First-principles data

When Cs4KI5 (I4/mmm) is calculated with r²SCAN shifted to the HSE06 gap+SOC, the onset of direct absorption at 1 per μm is 4.62 eV, the computed onset above band gap is 0.04 eV, the onset of direct absorption at 10 per μm is 5.22 eV, the direct absorption at 589 nm is 0.00 per μm and the efficiency of an ideal solar cell 0.5 μm thick by direct absorption is 0.0 %.
We ran r²SCAN shifted to the HSE06 gap on ZnTi$_2$O$_2$(PO$_4$)$_2$ (Fdd2) and found that its onset of direct absorption at 1 per μm is 4.73 eV, its computed onset above band gap is 0.02 eV, its onset of direct absorption at 10 per μm is 4.91 eV, its direct absorption at 589 nm is 0.00 per μm and its efficiency of an ideal solar cell 0.5 μm thick by direct absorption is 0.0 %.
We ran r²SCAN shifted to the HSE06 gap on K$_3$NbO(AsO$_4$)$_2$ (Pnma) and found that its onset of direct absorption at 1 per μm is 5.03 eV, its computed onset above band gap is 0.02 eV, its onset of direct absorption at 10 per μm is 5.78 eV, its direct absorption at 589 nm is 0.00 per μm and its efficiency of an ideal solar cell 0.5 μm thick by direct absorption is 0.0 %.
When Rb$_2$NbO$_2$F$_3$ (Pnma) is calculated with r²SCAN shifted to the HSE06 gap, the onset of direct absorption at 1 per μm is 4.70 eV, the computed onset above band gap is 0.00 eV, the onset of direct absorption at 10 per μm is 5.02 eV, the direct absorption at 589 nm is 0.00 per μm and the efficiency of an ideal solar cell 0.5 μm thick by direct absorption is 0.0 %.
When Ca$_3$TeO$_6$ (tricalcium tellurate) (R-3) is calculated with r²SCAN shifted to the HSE06 gap, the onset of direct absorption at 1 per μm is 5.52 eV, the computed onset above band gap is 0.56 eV, the onset of direct absorption at 10 per μm is 6.04 eV, the direct absorption at 589 nm is 0.00 per μm and the efficiency of an ideal solar cell 0.5 μm thick by direct absorption is 0.0 %.
We ran r²SCAN+rVV10 shifted to the HSE06 gap on C$_{12}$H$_7$BrN$_2$O$_2$S (P-1) and found that its onset of direct absorption at 1 per μm is 3.37 eV, its computed onset above band gap is 0.07 eV, its onset of direct absorption at 10 per μm is 4.43 eV, its direct absorption at 589 nm is 0.00 per μm and its efficiency of an ideal solar cell 0.5 μm thick by direct absorption is 1.1 %.
We ran r²SCAN+rVV10 shifted to the HSE06 gap on phenanthrene (C$_{14}$H$_{10}$) and found that its onset of direct absorption at 1 per μm is 3.68 eV, its computed onset above band gap is 0.12 eV, its onset of direct absorption at 10 per μm is 3.77 eV, its direct absorption at 589 nm is 0.00 per μm and its efficiency of an ideal solar cell 0.5 μm thick by direct absorption is 0.6 %.
We ran r²SCAN+rVV10 shifted to the HSE06 gap on the rubidium potassium technetium chloride RbKTcCl$_6$ (P-31c) and found that its onset of direct absorption at 1 per μm is 3.46 eV, its computed onset above band gap is 0.07 eV, its onset of direct absorption at 10 per μm is 4.01 eV, its direct absorption at 589 nm is 0.00 per μm and its efficiency of an ideal solar cell 0.5 μm thick by direct absorption is 1.0 %.